Relaxed structures from a DFT study of the reaction SiH2I2* → SiHI2* + H* on Ni/Si-terminated NiSi(111) precovered with 6.9 Cl per nm²

They can include metastable forms and reference structures, such as a clean host or a free molecule. Learned potentials proposed many of the starting structures, and made any amorphous part.

A slab (Cl8Ni42Si48), relaxed in rev-vdW-DF2 with the first 51 atoms held:
98
Lattice="12.2077 0 0 -3.6401 9.4845 0 0 0 25" pbc="T T F"
Si 10.925 0.632 6
Si 5.643 3.794 6
Si 0.36 6.955 6
Ni 10.224 2.833 6.214
Ni 4.942 5.995 6.214
Ni -0.341 9.156 6.214
Si 5.426 0.475 6.349
Si 0.144 3.637 6.349
Si 7.069 6.798 6.349
Si 1.746 1.488 6.425
Si 8.671 4.65 6.425
Si 3.389 7.811 6.425
Ni 3.874 2.291 6.56
Ni -1.409 5.453 6.56
Ni 5.516 8.614 6.56
Si 8.455 1.331 6.774
Si 3.172 4.492 6.774
Si -2.11 7.654 6.774
Ni 6.365 2.25 7.511
Ni 1.083 5.412 7.511
Ni 8.008 8.573 7.511
Ni -0.119 1.743 7.78
Ni 6.806 4.905 7.78
Ni 1.523 8.066 7.78
Si 9.998 2.662 8.517
Si 4.716 5.824 8.517
Si -0.567 8.985 8.517
Ni 2.372 1.702 8.731
Ni 9.297 4.863 8.731
Ni 4.015 8.025 8.731
Si 6.102 0.357 8.942
Si 4.499 2.505 8.866
Si 0.82 3.518 8.942
Si -0.783 5.667 8.866
Si 7.745 6.68 8.942
Si 6.142 8.828 8.866
Ni 8.229 1.16 9.077
Ni 2.947 4.321 9.077
Ni -2.336 7.483 9.077
Si 0.603 0.2 9.291
Si 7.528 3.361 9.291
Si 2.246 6.522 9.291
Ni 10.721 1.119 10.028
Ni 5.438 4.28 10.028
Ni 0.156 7.441 10.028
Ni 4.236 0.612 10.296
Ni -1.046 3.773 10.296
Ni 5.879 6.934 10.296
Si 2.147 1.531 11.033
Si 9.072 4.692 11.033
Si 3.789 7.854 11.033
Ni 6.724 0.607 11.226
Ni 8.367 6.907 11.186
Ni 1.422 3.75 11.269
Si 8.86 1.379 11.418
Si 5.154 2.406 11.4
Si 3.567 4.553 11.417
Si -0.123 5.559 11.397
Si -1.708 7.69 11.419
Ni 0.396 0 11.537
Si 6.805 8.716 11.456
Ni 7.315 3.212 11.583
Ni 2.038 6.371 11.573
Si -0.329 2.213 11.776
Si 6.61 5.411 11.764
Si 1.342 8.57 11.764
Ni -0.842 9.416 12.726
Ni 3.301 2.628 12.831
Ni 9.694 3.111 12.753
Ni -1.995 5.786 12.832
Ni 4.415 6.269 12.784
Ni 4.937 8.948 12.863
Si 8.214 6.69 13.533
Si 6.573 0.338 13.568
Ni 5.734 2.491 13.581
Si 1.273 3.406 13.634
Ni 0.489 5.626 13.558
Ni 7.426 8.88 13.639
Si 0.907 0.29 13.873
Ni -0.56 1.935 13.948
Ni 6.443 5.049 13.906
Ni 1.158 8.215 13.919
Si 7.802 3.147 13.997
Si 2.531 6.343 14.015
Si -0.994 7.409 14.096
Si 9.51 1.096 14.194
Si 4.269 4.259 14.151
Si 4.166 0.984 14.273
Si -1.095 4.176 14.268
Si 5.866 7.318 14.281
Cl 7.587 4.295 15.863
Cl 2.254 7.436 15.912
Cl -1.609 7.54 16.104
Cl 3.818 4.333 16.209
Cl 3.818 1.008 16.315
Cl 9.04 1.174 16.252
Cl -1.221 4.131 16.339
Cl 5.696 7.321 16.347
